Simulation summary

Crystal; Space group; Case; Theory; Remark; Result
AuSb; Fm-3m, No. 225; point defect Ar_{i}×, supercell size: 32 atoms; AM05; doubtful: the cells may differ in a second way, such as a distortion that only some of them made, so their differences needn't come from the stated change; density of states within about 0.4 eV of the Fermi level 0.381 states/eV per atom
Ni2Au2In; C2/c, No. 15; point defect Sn_{In}, on 1 of 6 sublattice sites; HSE; -; density of states within about 0.4 eV of the Fermi level 0.386 states/eV per atom
Mo3VSe7Te; P3m1; Sb substituting for Se (site 4 of 7), 1 in 21; rVV10; -; "density of states within about 0.4 eV of the Fermi level 0.332 states/eV per atom; spin polarisation near the Fermi level 2.23 %; net spin moment of the cell 2.893 μB; largest spin moment on one atom 0.870 μB"
Ti5Co2; C2/c, No. 15; -; LDA; doubtful: the average over energy may be far from the value at the Fermi level itself, and can even change the other way; density of states within about 0.4 eV of the Fermi level 1.094 states/eV per atom
Ru7B3; P6_3mc, No. 186; -; MS-PBEl; -; density of states within about 0.4 eV of the Fermi level 0.814 states/eV per atom
TiCuNiAl; F-43m, No. 216; -; MS-B86bl; -; density of states within about 0.4 eV of the Fermi level 0.505 states/eV per atom
La2Cu2Ga; C2/m, No. 12; -; GGA-PBEsol; -; density of states within about 0.4 eV of the Fermi level 0.886 states/eV per atom
V3WAl2C2; P3m1; -; r²SCAN; -; density of states within about 0.4 eV of the Fermi level 0.551 states/eV per atom
ScCoTiSi2; C2/m; Fe substituting for Co, 1 in 6; HSE; -; density of states within about 0.4 eV of the Fermi level 0.324 states/eV per atom
Ti9In3O2; P-3m1, No. 164; -; r²SCAN; -; density of states within about 0.4 eV of the Fermi level 0.977 states/eV per atom
Ta3W2; I4/mmm, No. 139; point defect Nb_{W}, on 1 of 10 sublattice sites; HSE12s; -; density of states within about 0.4 eV of the Fermi level 0.828 states/eV per atom
TaVB2; Pm; -; r²SCAN; -; "density of states within about 0.4 eV of the Fermi level 0.266 states/eV per atom; energy of mixing from TaB and VB in the Cmcm structure 29.60 meV/atom"